DFT results

Formula, Space group, Functional, Ionization energy [eV]
(100)-oriented K2AgSbS3 surface, P2_13, r2SCAN+rVV10, 4.67